DFT results

Within PET-OMat-S (machine-learned potential), tetragonal LaPtAlSi2 in I4mm (remark: without LO-TO splitting) is found to have a top zone-centre optical mode of 347 cm⁻¹.
Within rVV10, orthorhombic CdSn3O4 in Amm2 (-1% biaxial strain in the (001) plane) is found to have a wavenumber of the lowest-lying optical phonon at the Brillouin zone centre (negative if imaginary) of 64.39 cm⁻¹.
LaCoGa5 in P4/mmm was studied in DFT-HSE06, where its bulk elastic modulus equals 86 GPa.
Sn4SiGe3 in R3m was studied in DFT (LDA), where its wavenumber of the lowest-lying optical phonon at the Brillouin zone centre (negative if imaginary) equals 34.49 cm⁻¹.
Within PET-MAD-S 1.6 (machine-learned potential), trigonal AgRb2GaF6 in P-3m1 is found to have a volume per atom of 18.5 Å3/atom.
orthorhombic BaCaPbBi in Pmmm was studied in DFT-HSE06, where its E_form equals -0.68 eV/atom.
Within DFT-HSE06, trigonal W2VSi2C5 in P3m1 is found to have a volume per atom of 11.4 Å3/atom.
orthorhombic NbNiAl2 in Pmmn was studied in DFT-PBEsol, where its wavenumber of the lowest-lying optical phonon at the Brillouin zone centre (negative if imaginary) equals 95.78 cm⁻¹, its total EPC strength λ equals 0.448 and its conduction-electron mean free path at 300 K equals 2.704 nm.
Within DFT-r2SCAN, orthorhombic ordered Hg0.8Mg0.2S0.8Te0.2 in Imm2 is found to have a volumetric mass density of 6.655 g/cm3, a ⟨d_NN⟩ of 2.569 Å, a unit-cell edge length a of 4.273 Å, a cell length b of 4.275 Å, a cell length c of 29.57 Å and a mean distance between the magnesium site and the 4 closest atoms of 2.472 Å.
Within HSE12, tetragonal Pd3Au in I4/mmm (-2.25% biaxial strain in the (100) plane) is found to have a volume per atom of 15.6 Å3/atom.
rhombohedral Pb3MgSnTe5 in R3m was studied in PET-OMAD-S (machine-learned potential), where its E_form equals -0.44 eV/atom.
rhombohedral MoAg2 in R-3m was studied in PET-MAD-S 1.6 (machine-learned potential), where its E_form equals 0.47 eV/atom.